First-principles data

- monoclinic In2Ga2NSb3 (space group Cm), at a pressure of 3 GPa: PBEsol atomic volume 24.7 A^3/atom
- Li2RaGeSe4 (space group I-42m): B3PW91 atomic volume 27.1 A^3/atom
- tetragonal ordered Ba0.5Ca1.5Zn (space group P4mm): r²SCAN atomic volume 33.0 A^3/atom
- Ta2Si (space group P-3m1): PBEsol atomic volume 17.2 A^3/atom
- tetragonal Fe2CrCSn (space group P4/mmm), +3% [001] uniaxial strain: PET-OMat-S (machine-learned potential) atomic volume 12.0 A^3/atom
- orthorhombic Sc2TiN2 (space group Immm): LDA atomic volume 12.4 A^3/atom
- cubic TiRu3 (space group Pm-3m): PBEsol atomic volume 13.8 A^3/atom
- orthorhombic GaAl3As3Bi (space group Pmm2): GFN1-xTB (tight binding) atomic volume 25.7 A^3/atom
- triclinic KScIn2I5Cl (space group P1): PBEsol atomic volume 40.2 A^3/atom
- monoclinic Mo3S3Se2Te (space group Cm), +0.75% equibiaxial strain in (001): HSE06+D3(BJ) atomic volume 18.7 A^3/atom
- Al4Sb3As (space group R-3m), at 3 GPa: r²SCAN atomic volume 21.3 A^3/atom
- tetragonal TaSi2C3 (space group I-4m2): MS-B86bl atomic volume 11.7 A^3/atom
- orthorhombic TaMoN2 (space group Pmma): MACE-MPA-0 (machine-learned potential) atomic volume 10.5 A^3/atom
- trigonal Au2CrO2 (space group P-3m1), +0.5% equibiaxial strain in (0001): MS-PBEl atomic volume 13.2 A^3/atom
- tetragonal HfNiSi (space group P4/nmm): r²SCAN atomic volume 14.6 A^3/atom
- tetragonal SrCu2O2 (space group I4_1/amd): PBEsol atomic volume 14.4 A^3/atom
- cubic ordered Mg1.25Cd0.75C (space group P-43m): MACE-MPA-0 (machine-learned potential) atomic volume 15.0 A^3/atom
- tetragonal ordered InAs0.5P0.5 (space group P4/mmm): GFN1-xTB (tight binding) atomic volume 19.6 A^3/atom
- tetragonal Ta2V (space group P4/nmm): PET-OMat-S (machine-learned potential) atomic volume 16.8 A^3/atom
- monoclinic BaCaBiTaO6 (space group Cm): r²SCAN atomic volume 14.9 A^3/atom
- tetragonal BaFe2PAs (space group I4mm), -1.5% [100] uniaxial strain: PBEsol atomic volume 17.9 A^3/atom
- Mg3PtPd2 (space group P4/mmm): MACE-MPA-0 (machine-learned potential) (remark: doubtful: it relaxed to a cell whose proportions differ from the given one's by over 8%) atomic volume 16.0 A^3/atom
- monoclinic Bi2S2Te (space group C2/m): r2SCAN+D3(BJ) atomic volume 28.9 A^3/atom
- orthorhombic ordered Cd0.25Zn0.75Se0.75Te0.25 (space group Pmm2), +1.2% [010] uniaxial strain: r²SCAN atomic volume 25.7 A^3/atom